DFT results

crystal & space group & case & functional & remark & log10 of the vacancy concentration per host atom required to trap 50% of the He at 100 °C & log10 of the vacancy concentration per host atom required to trap 50% of the He at 400 °C & log10 of the vacancy concentration per host atom required to trap 50% of the He at 800 °C \\
\hline
Cu & Fm-3m, No. 225 & one helium atom captured by a single vacancy & PBEsol on rescaled r²SCAN geometries & not checked against measurements & -35.4 & -19.5 & -12.1 \\
RuAl & Pm-3m & He trapped at a vacancy of Al & PBEsol on rescaled r²SCAN geometries & not checked against measurements; the lone vacancy reconstructs, with one Ru atom moved from its own site to a site of Al & -39.7 & -22.0 & -13.8 \\
Al2Cu & I4/mcm, No. 140 & one He atom captured by the Al monovacancy & r²SCAN+rVV10 on rescaled r²SCAN geometries & not checked against measurements & -19.9 & -11.3 & -7.3 \\
TiSi2 & Fddd, No. 70 & one He atom captured by the Si monovacancy & RPBE on rescaled r²SCAN geometries & not checked against measurements & -35.3 & -19.6 & -12.3 \\